Simulation summary

[r2SCAN+rVV10] fluorine-passivated Si(100)-2×1 surface with a single F on every dimer atom, surface Si atom (bonded to 3 Si, and to Cl of the adsorbate; 1.5 Å below the adsorbate-free surface's top heavy atom) beside reacted AlCl3 (split into AlCl2F (with F from the slab, on F) and Cl (on Si)), coverage 0.85 per nm² (remark: other products may be lower): minimum Si–Si bond length = 2.35 Å, longest Si-Si bond distance = 2.40 Å, Si–Cl(ads) bond length = 2.10 Å
[r2SCAN+rVV10] clean C54-TiSi2(001), surface Si atom (bonded to 3 Si and 4 Ti, and to C of the adsorbate; 0.1 Å above the adsorbate-free surface's top heavy atom; one of 2 alike) beside intact adsorbed thiophene, coverage 0.64 per nm² (remark: the thin slab distorts; the surface is metastable, as it has a lower form): minimum Si–Si bond length = 2.53 Å, longest Si-Si bond distance = 2.57 Å, shortest Si–Ti bond length = 2.59 Å, maximum Si–Ti bond length = 3.00 Å, Si–C(ads) bond length = 1.95 Å